Al5P2As3 in I-4m2, no. 119, (110)-plane biaxial strain: +2%, cell clamped out of plane; r2SCAN; average nearest-neighbor distance 2.451 Å; shortest Al–neighbor distance in the first coordination shell 2.423 Å; longest Al bond length in the first coordination shell 2.479 Å
Cu2InScO4 (copper indium scandium oxide) in P2/m, no. 10, cell parameters taken from Cu2InAlO4; r2SCAN; average nearest-neighbor distance 1.851 Å; average of the 6 shortest interatomic distances from the Sc site 2.051 Å
CaPtAs2O8 in C2/m, no. 12, (001)-plane biaxial strain: +2%, cell clamped out of plane; r2SCAN; average nearest-neighbor distance 1.774 Å; longest O bond length in the first coordination shell 1.743 Å
intermetallic Ba2Au in R-3m, no. 166, cell parameters taken from Ba2Pt; r2SCAN; average nearest-neighbor distance 3.220 Å; average of the 6 shortest interatomic distances from the Au site 3.220 Å
intermetallic MgZrCuAg in F-43m, no. 216, cell parameters taken from MgZrAuAg; r2SCAN; average nearest-neighbor distance 2.899 Å; average of the 8 shortest interatomic distances from the Cu site 2.899 Å
intermetallic TaTiZn4 in Pmmm, no. 47, cell parameters taken from ZrTiZn4; r2SCAN; average nearest-neighbor distance 2.607 Å; average of the 14 shortest interatomic distances from the Ta site 2.916 Å
intermetallic CoPdAgIn in Pmmm, no. 47, strained +1.5% in shear between [001] and [010]; r2SCAN; average nearest-neighbor distance 2.784 Å; shortest Ag–neighbor distance in the first coordination shell 2.784 Å; longest Ag bond length in the first coordination shell 2.898 Å
aluminum(III) oxide in R3m, no. 160, (0001)-plane biaxial strain: +3%, cell clamped out of plane; r2SCAN; average nearest-neighbor distance 1.895 Å; shortest Al–neighbor distance in the first coordination shell 1.786 Å; longest Al bond length in the first coordination shell 2.030 Å
BiSbS3 in Pmn2_1, no. 31, cell parameters taken from BiSbSe3; r²SCAN+D3(BJ); average nearest-neighbor distance 2.556 Å; average S-site bond length (first coordination sphere) 2.684 Å
Sr2Ca4TeSe5 in C2, +2.25% shear strain between [100] and [010]; HSE06; average nearest-neighbor distance 2.999 Å; shortest Te–neighbor distance in the first coordination shell 3.074 Å; longest Te bond length in the first coordination shell 3.235 Å
PtAlSi (platinum aluminum silicide) in P4/nmm, no. 129, cell parameters taken from PtGaSi; r2SCAN; average nearest-neighbor distance 2.511 Å; average of the 10 shortest interatomic distances from the Al site 2.791 Å
Li3AgSi2O6 in P21, on the lattice of Li3AgGe2O6; r2SCAN; average nearest-neighbor distance 1.765 Å; average of the 4 shortest interatomic distances from the Si site 1.643 Å